Computed values

OH-terminated α-cristobalite SiO2(101) with 4.9 OH nm⁻² as single silanols, reaction Sn-O-H* + TiCl4 → Sn-O-TiCl3* + HCl (next cycle's ligand exchange; following O-H* + SnCl4 → O-SnCl3* + HCl and then O-SnCl3* + H2O → O-SnCl2(OH)* + HCl and then O-SnCl2(OH)* + H2O → O-SnCl(OH)2* + HCl and then O-SnCl(OH)2* + H2O → O-Sn(OH)3* + HCl; the grafted Sn is bonded to one O and one OH of the surface), A_cell = 1.63 nm²
functional: transition-state theory on rev-vdW-DF2//r²SCAN+rVV10
remark: r2SCAN+rVV10 missed its lab check on barriers; a lower path may exist; the products lie above the transition state; the starting surface has a lower form
log10 of the rate of crossing the barrier in s⁻¹ (from the gas at 1 Torr, per free site, 300 °C): 3.9
log10 of the rate of crossing the barrier in s⁻¹ (from the gas at 1 Torr, per free site, 400 °C): 3.4
log10 of the rate constant of crossing the barrier in s⁻¹ (from the adsorbed state, 100 °C): 6.0
log10 of the rate constant of crossing the barrier in s⁻¹ (from the adsorbed state, 200 °C): 7.5
log10 of the rate constant of crossing the barrier in s⁻¹ (from the adsorbed state, 300 °C): 8.4
log10 of the rate constant of crossing the barrier in s⁻¹ (from the adsorbed state, 400 °C): 9.1

Cl-covered Ge(001)-2×1, reaction GeH4(g) + Cl* → GeH3* + HCl(g) (exchange with a surface group; the two bonds swap partners) at a surface Ge atom, 2.56 nm² cell
functional: transition-state theory on r²SCAN+rVV10
remark: not checked against measurements
log10 of the rate of crossing the barrier in s⁻¹ (from the gas at 1 Torr, per free site, 300 °C): -8.3
log10 of the rate of crossing the barrier in s⁻¹ (from the gas at 1 Torr, per free site, 400 °C): -6.6
log10 of the rate of crossing the barrier in s⁻¹ (from the gas at 1 Torr, per free site, 500 °C): -5.3